Co$_3$FeNi$_3$ (P6$_3$/m, No. 176), biaxially strained by -3.6% in the (0001) plane, cell otherwise fixed / DFT (r2SCAN) / DOS within ~0.4 eV of E$_F$ 0.588 states/eV per atom / spin polarization P close to the Fermi level -56.94 % / maximum spin magnetic moment on a single atom 2.881 μ_B / strain-induced change in total energy 52.16 meV/atom / mean in-plane stress σ$_∥$ (positive = tensile) -24.16 GPa
Co$_3$Ge$_3$MoSi (P1, No. 1), under an applied pressure of 5 GPa / BEEF-vdW / calculated E$_{gap}$ 0.00 eV
TiIrRhCd (F-43m) / hybrid DFT (HSE06) / calculated E$_{gap}$ 0.00 eV
Al$_2$Mg$_3$S$_6$ (R3, No. 146) / DFT (r2SCAN) / B$_0$ 44 GPa
ordered MoAs$_{0.5}$P$_{0.5}$ (Pmm2, No. 25) / DFT (r2SCAN) / atomic volume 15.3 A^3/atom
MgZn4Se2Te3 (R3m) / PBEsol+D3 / electron band mass 0.11 mₑ
FeCo2Al4 (I4/mmm) / DFT (r2SCAN) (remark: doubtful) / speed of sound (shear waves, polycrystal) 4.492 km/s / elastic-constant Debye temperature T$_D$ 627.3 K
NaBaAgHfS4 (P-42c) / DFT-PBEsol / calculated direct gap E$_g$,dir 1.494 eV
Se$_7$Sn$_5$ (C2/m, No. 12) / DFT-PBEsol / a 13.08 Å / b-axis lattice constant 4.014 Å / lattice parameter c 12.28 Å / density 6.096 g cm⁻³ / ⟨d$_{NN}$⟩ 2.756 Å / lattice parameter β (conventional cell) 104.4 deg
Ag$_2$PdSe (Cmcm, No. 63) / optPBE-vdW / DOS within ~0.2 eV of E$_F$ 0.140 states/eV per atom
CoNi$_3$Sn$_2$Y$_4$ (Cm, No. 8) / EV93 / DOS within ~0.2 eV of E$_F$ 0.693 states/eV per atom
WMo2ReS8, nanosheet, -2% uniaxial strain along the shortest lattice vector / PET-MAD-S 1.6 (machine-learned potential) / strain-induced change in total energy 4.163 meV/atom / 2D uniaxial stress σ (positive in tension) -2.325 N/m